Within r2SCAN meta-GGA, a dilute solid solution of calcium in HfNbC (Pmn2₁) is found to have an E_sol(Ca_Hf) of 2.36 eV, a solution energy of Ca on the Hf site at saturation of 2.36 eV and a ΔV per Ca-for-Hf substitution of 5.2 Å³.